{"formula": "GaN", "sg": "P63mc", "case": "wurtzite-type, sheared along [-12-10] on (10-10) with the remaining stresses relaxed to zero", "xc": "HSE06 on r2SCAN geometries", "remark": "on a coarse k-mesh that may miss the band edges", "bandgap at the r2SCAN peak stress [eV]": 2.34}
{"formula": "InP", "sg": "F-43m", "case": "fully relaxed (111)[11-2] shear deformation", "xc": "r²SCAN", "remark": "on a k-mesh that may miss the band edges", "calculated E_gap (shear strain = 17.5%) [eV]": 0.60, "calculated E_gap (shear strain = 21%) [eV]": 0.54, "calculated E_gap (shear strain = 24.5%) [eV]": 0.45, "calculated E_gap (shear strain = 28%) [eV]": 0.25, "calculated E_gap (shear strain = 31.5%) [eV]": 0.05, "calculated E_gap (shear strain = 35%) [eV]": 0.00}
{"formula": "Si", "sg": "Fd-3m", "case": "ordered C-for-Si substitution (1 per 16 Si sites), neutral Si15C supercell, space group F-43m, uniaxial tension along [111], all other stress components relaxed", "xc": "r²SCAN", "remark": "the structure may change to another form before the highest stress; on a coarse k-mesh that may miss the band edges", "Eg at the highest stress reached in r2SCAN (highest filled to lowest empty state, 0 if the impurity supplies carriers) [eV]": 0.00}